{"compound": "TiMoC", "space_group": "P3m1, #156", "method": "DFT (PBE)", "elastic constant C44 [GPa]": 12.90}
{"compound": "TiWCN", "space_group": "P3m1, #156", "method": "DFT (PBE)", "density of states within about 0.4 eV of the Fermi level [states/eV per atom]": 0.312, "spin polarisation near the Fermi level [%]": -6.21, "largest spin moment on one atom [μB]": 0.579}
{"compound": "beta-GaAlO3", "space_group": "C2/m", "system": "(100) surface, 11.9 Å film", "method": "DFT (LDA)", "electron affinity [eV]": 4.47}
{"compound": "rocksalt common salt(001) surface", "space_group": "Fm-3m, #225", "system": "slab thickness = 5.6 Å", "method": "DFT (PBE)", "ionization energy [eV]": 6.83, "measured": "NaCl (Fm-3m): ionisation energy 9 eV"}
{"compound": "L12 PdCu3", "method": "WC", "density of states within about 0.2 eV of the Fermi level [states/eV per atom]": 0.377, "mean Fermi velocity [10⁵ m/s]": 6.199}
{"compound": "barium metatitanate (BaTiO3)", "space_group": "Cmm2, #35", "system": "neutral vacancy on the titanium sublattice (VTi), (110) biaxial strain ε = +2.4%, 30-atom cell, relative to the pure elements", "method": "PET-OMat-S (machine-learned potential)", "formation energy [eV]": 13.32}
{"compound": "TiSe", "space_group": "Pnma", "system": "(001) surface, 12.5 Å film", "method": "DFT (r2SCAN)", "density of states within about 0.2 eV of the Fermi level [states/eV per atom]": 0.673}
{"compound": "LiZn3", "space_group": "P63/mmc, #194", "system": "neutral vacancy on the lithium sublattice (VLi), 24-atom supercell", "method": "DFT (r2SCAN)", "remark": "doubtful", "density of states within about 0.4 eV of the Fermi level [states/eV per atom]": 0.224}